Q: What does optB88-vdW//r2SCAN+rVV10 give for the reaction Ta(NMe2)5 → C10H29N5Ta* + H* (by C-H scission; Ta(NMe2)5 = pentakis(dimethylamido)tantalum) at a full inhibitor layer of aniline (bound by aniline → C6H6N* + ½ H2; 1.9 per nm²), less one molecule per cell, on clean ruthenium (0001) surface (1.57 nm² cell) (remark: not checked against measurements)?
A: The transition-state energy (relative to the separated reactants) is -0.79 eV, the activation barrier (from the adsorbed state) is 0.58 eV, the shift of the transition-state energy by the inhibitor (inhibited less uninhibited surface, each at its best site) is 0.52 eV and the reaction energy (from the separated reactants to the adsorbed products) is -1.51 eV.

Q: What does ωB97M-V/SMD//B3LYP-D4 give for the first transition state in the aqueous cleavage of the Si-Si bond of SiH(NH2)2-SiH3 (a cluster model of silicon-rich nitride) by HF2⁻ (3 further explicit waters, etchant at 1 mol/L, associative path; at this point: Si-F forms)?
A: The Si-Si Wiberg bond order (bond to the leaving group) is 0.96, the intrinsic atomic orbital charge on the central Si is 1.07 e, the intrinsic atomic orbital charge on the leaving Si is 0.39 e and the Si-F Wiberg bond order (forming bond) is 0.10.

Q: What does r2SCAN with half a core hole give for an O atom (neighbours Ga at 1.85 Å (which has 4 O), Zn at 1.89 Å (4 O), Zn at 1.94 Å (4 O)) in amorphous In-Ga-Zn oxide (In:Ga:Zn = 1:3:6) (defect-free, quenched sample 3, 1 eV broadening, energy scale calibrated to ZnO's measured peak) (remark: not checked against measurements; a learned potential made the glass)?
A: The peak cross-section of the O K-edge absorption (1st of 3 peaks) is 1.28 Mb, the peak cross-section of the O K-edge absorption (2nd of 3 peaks) is 0.97 Mb and the peak cross-section of the O K-edge absorption (3rd of 3 peaks) is 0.53 Mb.

Task: estimate the PBEsol (partly with r2SCAN force constants) + T-matrix and Boltzmann transport result for C on O's site in monoclinic HfO2 in P21/c (threefold O site, charge +4, C relaxed off the site, like an interstitial beside a vacancy, no free-carrier scattering, 1e20 defects/cm³, averaged over directions) (remark: the same calculation in r2SCAN missed its lab check on dopants that give free carriers; the defect's scattering is probably a little low; the host's anharmonic force constants fit less well than usual).
Answer: lattice thermal conductivity at 200 K 12.2 W/(m K), lattice thermal conductivity at 400 K 7.10 W/(m K) and lattice thermal conductivity at 600 K 5.21 W/(m K)

Task: estimate the LAK on r2SCAN geometries result for an In atom (bonded to 5 O at 2.00 to 2.25 Å) in a-InGaZnO (In:Ga:Zn = 5:1:3) (defect-free, quenched sample 2) (remark: such values missed their lab check, which had only other elements; a learned potential made the glass).
Answer: quadrupole coupling C_Q of ¹¹⁵In -177 MHz

Task: estimate the r²SCAN result for cerium-doped Hf<sub>0.5</sub>Zr<sub>0.5</sub>O<sub>2</sub> in the polar Pca2_1 phase, Ce on 6.25% of cation sites ((001) film at +1% biaxial strain, one quasi-random Hf15Zr15Ce2O64 cell) (remark: not checked against measurements).
Answer: lattice constant a 5.339 Å, lattice constant b 5.129 Å and lattice constant c 5.077 Å

Q: What does RPBE on r2SCAN geometries give for Cu on Ti's site in amorphous Ti42Si8N50 (mean over sites) (remark: not checked against measurements; a learned potential made the glass; other atoms move most in some hops; some hops end in hardly any well; sites were chosen for an easy hop of the host's atom)?
A: The barrier to hop into a neighbouring Ti vacancy is 0.38 eV.

Task: estimate the r²SCAN result for an O atom (bonded to 3 Ga at 1.81 to 2.02 Å) in a-Ga-Zn-O (cation ratio Ga:Zn = 5:1) (defect-free, quenched sample 1) (remark: such values missed their lab check; a learned potential made the glass).
Answer: quadrupole coupling C_Q of ¹⁷O 5.51 MHz and field-gradient asymmetry η 0.20

Task: estimate the binary-encounter-Bethe (BEB) theory on Hartree-Fock orbitals with an ωB97M-V threshold result for gaseous BF (name: boron monofluoride) (remark: not checked against measurements).
Answer: electron-impact ionization rate coefficient (Maxwellian electrons, kT = 2 eV) 5.8e-17 m³/s, electron-impact ionization rate coefficient (Maxwellian electrons, kT = 3 eV) 5e-16 m³/s, electron-impact ionization rate coefficient (Maxwellian electrons, kT = 5 eV) 3.3e-15 m³/s and electron-impact ionization rate coefficient (Maxwellian electrons, kT = 10 eV) 1.7e-14 m³/s

Q: What does HSE06-D3(BJ)//r2SCAN+rVV10 give for the reaction SiCl4(g) → SiCl3* + Cl* (dissociative adsorption) at neighbouring atoms of two dimers in one row (bare Ge and bare Ge) on H-terminated Si(001)-(2×1) except at the reaction site (2.36 nm² cell) (remark: not checked against measurements)?
A: The adsorption energy before reaction (negative if bound) is -0.50 eV and the reaction energy (from the separated reactants to the product) is -2.27 eV.

Task: estimate the HSE06-D3(BJ)//r2SCAN+rVV10 result for the etch step *AlCl + *O + HF(g) + HF(g) → *AlCl-F + *O-H + HF(g) (HF splitting its H-F bond over AlCl and O, with a second HF as the proton's relay) on surface-chlorinated α-Al<sub>2</sub>O<sub>3</sub>(0001) with terminal Cl and bridging OH coverages of 5.1 and 5.1 nm⁻², respectively (1.37 nm² cell) (remark: the saddle covers only a later part of the step).
Answer: calculated gap of the thin slab with its surface states (at the transition state) 6.57 eV

Task: estimate the RPBE result for diffusion of the Ni vacancy along the coincidence interface of NiAl(110) with bcc Ta(110) (matched at 2:3 surface cells, rotated by 0°, Ta strained by 0.1% and 0.1%) (remark: the same calculation in r2SCAN missed its lab check; an idealized interface).
Answer: migration barrier (along [001]) 1.20 eV

Q: What does r²SCAN give for rock-salt AlN with 18.8% Zr substitution and 6.25% compensating cation vacancies (both per cation site) (stress-free, one quasi-random Al36Zr9N48 cell) (remark: not checked against measurements)?
A: The lattice constant a is 4.194 Å.

Task: estimate the transition-state theory on PBE0-D3(BJ) result for the gas-phase reaction As(NEt2)3 → AsH(NEt2)2 + EtN=CHMe (remark: not checked against measurements).
Answer: log10 of the high-pressure rate constant in s⁻¹ (200 °C) -19.9, log10 of the high-pressure rate constant in s⁻¹ (300 °C) -14.0 and log10 of the high-pressure rate constant in s⁻¹ (400 °C) -9.9

Q: What does r2SCAN-D4//ωB97X-D3(BJ) give for the gas-phase dissociative electron attachment e⁻ + SiF3(NEt2) → SiF2(NEt2) + F⁻ (remark: not checked against measurements)?
A: The thermochemical threshold energy at 0 K is 3.52 eV.

Q: What does ωB97M-V with measured sublimation enthalpies and rev-vdW-DF2's formation energy of the solid give for the reaction CoH(PF3)4(g) + 1/2 Si2Cl6(g) + H2(g) → CoSi(s) + 4 PF3(g) + 3 HCl(g) (remark: this method missed its lab check)?
A: The reaction enthalpy at 298 K is 1.78 eV.

Task: estimate the PBE0-D3(BJ) on r2SCAN+rVV10 geometries result for the reaction Si-O + HF → Si-F + H-O of one molecule with one Si-O bond in OSG (SiCOH) with a Si-CH<sub>2</sub>-Si to Si-O-Si ratio of 1:3 (Si<sub>32</sub>C<sub>16</sub>O<sub>48</sub>H<sub>32</sub> cell) (at one 1.62 Å bond picked as typical, with the attacked Si bonded to 4 O, and the leaving O to 2 Si at an angle of 144° to the bond) (remark: not checked against measurements; the glass is a bond-switching model).
Answer: energy of the molecule beside the bond before it reacts (relative to the free gas and the empty glass) -0.45 eV

Task: estimate the ωB97M-V//ωB97X-D3(BJ) result for cleavage of the Al(OH)–F bond in gas-phase AlF(OH) (remark: not checked against measurements).
Answer: bond dissociation energy at 0 K 4.42 eV

Q: What does ωB97M-V/SMD//B3LYP-D4 give for the aqueous cleavage of the As-O bond of As(OH)2-OAs(OH)2 (a cluster model of the native oxide of a III-V compound of As) by H3PO4 (3 further explicit waters, etchant at 1 mol/L, direct path with no adduct) (remark: this method missed its lab check)?
A: The Gibbs energy barrier at 25 °C (largest rise from the reactants or any minimum reached first) is 59.5 kJ/mol, the log10 of the Eyring rate per bond in s⁻¹ (25 °C, 1 mol/L of etchant) is 2.4 and the log10 of the second-order Eyring rate constant per bond in L mol⁻¹ s⁻¹ (25 °C, dilute limit) is 2.4.

Q: What does HISS give for S on Ge's site in diamond-cubic Ge in Fd-3m (net spin 0 μB at charge +2 and 1 μB at charge +1) (remark: such values missed their lab check)?
A: The emission width at 0 K (electron capture at charge +2) is 0.06 eV and the emission width at 0 K (hole capture at charge +1) is 0.06 eV.

Task: estimate the HSE06 on r2SCAN geometries result for an In atom (bonded to 4 O at 2.04 to 2.08 Å) in amorphous InGaZnO4 (cooled at 270 K/ps) (defect-free, quenched sample 5) (remark: such values missed their lab check, which had only other elements; a learned potential made the glass).
Answer: quadrupole coupling C_Q of ¹¹⁵In -300 MHz

Task: estimate the PBE0-D3(BJ) result for the gas-phase reaction ZnMe → Zn + Me.
Answer: bond dissociation enthalpy at 298 K 74.5 kJ/mol and reaction entropy at 298 K and 1 bar 101 J/(mol K)

Q: What does r²SCAN give for a-In-Ga-Zn-O (In:Ga:Zn = 5:1:6) containing an F_i defect (at a site where it rests at charge -1 as a fluoride ion, with F bonded to Ga at 1.89 Å, Zn at 2.04 Å, In at 2.51 Å, Fermi level at the conduction band minimum, against ½F2) (remark: a learned potential made the glass; not checked against measurements; one site in one model)?
A: The formation energy (charge -1) is -2.29 eV.

Task: estimate the r²SCAN result for a free-standing 4.91 nm thick (111) film of CoSi2 in Fm-3m (48 atomic layers, both faces Si-terminated and cut 0.77 Å above the next Co layer).
Answer: relaxed interlayer spacing (layers 1 and 2 from the top) 0.649 Å, relaxed interlayer spacing (layers 2 and 3 from the top) 0.770 Å and relaxed interlayer spacing (layers 3 and 4 from the top) 1.516 Å

Q: What does RPBE on r2SCAN+rVV10 geometries give for single K atom on freestanding 1H-MoTe<sub>2</sub> monolayer with one Te vacancy in the top Te layer (remark: not checked against measurements)?
A: The barrier to pass through the sheet from where it lands (from above) is 5.56 eV and the barrier to pass through the sheet from where it lands (from below) is 5.04 eV.

Task: estimate the RPBE//rev-vdW-DF2 result for H<sub>2</sub>O adsorbed on Mo(110) already carrying 15.2 O adatoms per square nanometre (1.12 nm² cell) (remark: the same calculation in rev-vdW-DF2 missed its lab check on clean surfaces; the surface itself rearranges).
Answer: adsorption energy (negative if bound) -0.48 eV and change in adsorption energy from the clean surface (positive if weaker) -0.19 eV

Q: What does rev-vdW-DF2 give for SiH/MoSi<sub>2</sub>(10-11) (hexagonal phase, Si termination)?
A: The net Bader charge on the adsorbate is -0.02 e, the work function change on adsorption (one adsorbate per 1.07 nm²) is -0.12 eV and the highest harmonic wavenumber of the adsorbate is 2096 cm-1.

Task: estimate the r²SCAN result for oxygen vacancy with 2 incorporated hydrogen atoms near the interface of amorphous HfO<sub>2</sub> on amorphous InGaZnO<sub>4</sub> (0.8 Å into the amorphous InGaZnO4 from interface 1) (remark: one site in one model; one charge is only metastable; the glass itself may hold the carrier; the passivant doesn't stay bonded at the defect; includes a wider rearrangement of the stack; the same calculation in HSE06 missed its lab check).
Answer: transition level above valence band of amorphous InGaZnO4 (+4/+2) 2.05 eV

Task: estimate the r2SCAN-D4//ωB97X-D3(BJ) result for gaseous SnBr2 (name: tin dibromide) (remark: not checked against measurements).
Answer: vertical ionization energy 9.50 eV, adiabatic ionization energy 9.36 eV, vertical electron affinity 1.52 eV, adiabatic electron affinity 1.77 eV and anion vertical detachment energy 1.85 eV

Q: What does transition-state theory on optB88-vdW//r2SCAN+rVV10 give for the reaction Ru(tmm)(CO)3 → Ru(tmm)(CO)2* + CO (Ru(tmm)(CO)3 = tricarbonyl(trimethylenemethane)ruthenium) at a full inhibitor layer of trimethoxy(propyl)silane (bound by Si(nPr)(OMe)3 + H* → SiC5H13O2* + CH4O; 2.0 per nm²), less one molecule per cell, on OH-terminated amorphous TiO<sub>2</sub> (4.1 OH nm⁻²) (1.46 nm² cell, gas at 10 Pa) (remark: not checked against measurements; an unconfirmed saddle; one patch of a glass that a learned potential made; with estimated vibrations)?
A: The log10 of the net rate per site in s⁻¹, ignoring competing reactions (150 °C) is -13.7, the log10 of the net rate per site in s⁻¹, ignoring competing reactions (250 °C) is -11.3 and the log10 of the net rate per site in s⁻¹, ignoring competing reactions (350 °C) is -9.6.

Q: What does r2SCAN on r2SCAN+rVV10 geometries give for the reaction Si-H + H2O → Si-OH + H2 of one molecule with one Si-H bond in hydrogenated silicon-rich silicon nitride (SRN, a-SiN:H, H atomic fraction 13%) represented by Si<sub>52</sub>N<sub>56</sub>H<sub>16</sub> (at one 1.48 Å bond picked as typical, with the attacked Si bonded to 1 H, 2 N and 1 Si, and the leaving H to 1 Si) (remark: not checked against measurements; the glass is a bond-switching model)?
A: The energy of the molecule beside the bond before it reacts (relative to the free gas and the empty glass) is 0.08 eV.

Q: What does PBEsol at r2SCAN's lattice give for F on O's site next to F on O's site in Si2N2O in Cmc21 (charge 0, C1 symmetry)?
A: The mean distance from F to 2 Si neighbours (for the defect's F with the longer distance to its nearest Si) is 1.796 Å and the bond length F-Si (the shortest at the defect) is 1.773 Å.